Calculated properties

compound  system  method  net electric dipole at a pair distance of 0.35 Å [D]  net electric dipole at a pair distance of 0.4 Å [D]  net electric dipole at a pair distance of 0.45 Å [D]  net electric dipole at a pair distance of 0.5 Å [D]  net electric dipole at a pair distance of 0.6 Å [D]  net electric dipole at a pair distance of 0.7 Å [D]
pair of neutral Ru and Sb atoms in vacuum  lowest electronic state found, positive if the Sb end is positive  scalar-relativistic r²SCAN  -2.42  -2.83  -2.73  -3.68  -0.70  2.60